Computed values

## amorphous HfO2 with 6.7 OH per nm², reaction O-H* + Hf(NMe2)4 → O-Hf(NMe2)3* + HNMe2 (Hf(NMe2)4 = tetrakis(dimethylamido)hafnium) at a full inhibitor layer of butyltrihydroxysilane (bound by Si(nBu)(OH)3 + OH* → SiC4H11O3* + H2O; 4.2 per nm²), less one molecule per cell,, 1.19 nm² cell
r²SCAN+rVV10 results
remark: one patch of a glass that a learned potential made; the inhibitors move aside, over an unknown barrier; the reference layer relaxed to a lower form
reacting H-N distance at the transition state: 1.31 angstrom
reacting Hf-O distance at the transition state: 2.50 angstrom
reacting O-H distance at the transition state: 1.21 angstrom
reacting Hf-N distance at the transition state: 2.20 angstrom